First-principles data

WNbCN in Pm by DFT (PBEsol) → density of states within about 0.2 eV of the Fermi energy 0.511 states/eV per atom
Pr$_3$CdC in Pm-3m by PBE+U → density of states within about 0.2 eV of the Fermi energy 0.962 states/eV per atom, spin polarization ratio near the Fermi energy -2.63 %, maximum local spin moment 1.995 Bohr magnetons
PbZnSSe in P4/mmm, in the PbCdSSe lattice by rSCAN → density of states within about 0.2 eV of the Fermi energy 0.187 states/eV per atom, mean magnitude of the group velocity on the Fermi surface 6.833 10⁵ m/s
TaWC$_2$ in Pmm2 by r2SCAN meta-GGA → density of states within about 0.2 eV of the Fermi energy 0.607 states/eV per atom, mean magnitude of the group velocity on the Fermi surface 3.724 10⁵ m/s